formula, space group, functional, remark, B/G, longitudinal wave speed c_L [km/s], S-wave velocity V_S [km/s], Debye sound velocity v_D [km/s], θ_D [K], amorphous limit of the lattice thermal conductivity [W/mK]
AuScS2, R-3m, r2SCAN, -, 3.82, 4.14, 1.82, 2.06, 216, 0.54
TiCu2Zn3, P4/mmm, r2SCAN, "metallic, and in good metals electrons carry most of the heat", 2.21, 5.16, 2.74, 3.06, 384, 1.0
Cu5Zn, P-62m, r2SCAN, "metallic, and in good metals electrons carry most of the heat", 2.92, 4.98, 2.41, 2.71, 355, 1.1
Sr3Au4Al2, C2/m, r2SCAN, "metallic, and in good metals electrons carry most of the heat", 2.84, 3.05, 1.49, 1.68, 171, 0.39
Sr2ZnRhO6, I4/m, r2SCAN, -, 3.48, 5.83, 2.66, 3.00, 387, 1.2
KB6, Pm-3m, r2SCAN, "metallic, and in good metals electrons carry most of the heat", 1.23, 11.2, 6.99, 7.70, 1042, 2.9
ZrGeSi, Cmcm, r2SCAN, "metallic, and in good metals electrons carry most of the heat", 1.37, 6.35, 3.86, 4.26, 489, 1.2
Cr3CoP4, Pm, r2SCAN, "metallic, and in good metals electrons carry most of the heat", 1.06, 6.39, 4.13, 4.54, 572, 1.5
Cd4ZnO5, R3m, r2SCAN, -, 6.43, 4.56, 1.64, 1.86, 223, 0.71
Pb5(PO4)3Cl, P63/m, r2SCAN, -, 1.98, 3.70, 2.03, 2.27, 272, 0.70
AlCr5Se8, F-43m, r2SCAN, -, 2.37, 4.86, 2.53, 2.83, 304, 0.72
Ta4BTe5, C2/m, r2SCAN, "metallic, and in good metals electrons carry most of the heat", 1.27, 3.39, 2.10, 2.32, 242, 0.52